First-principles data

r2SCAN+rVV10 gives calcium monotelluride (P6_3/mmc) a share of the equilibrium shape on {0001} of 0.0 %. r2SCAN predicts that GaV3C2 (P6_3/mmc) has a share of the equilibrium shape on {0001} of 18 %. r2SCAN+rVV10 predicts that Sn2InTe3 (P-3m1) has a share of the equilibrium shape on {0001} of 1 %. r2SCAN+rVV10 gives Rh3NdB2 (P6/mmm) a share of the equilibrium shape on {0001} of 0.0 %.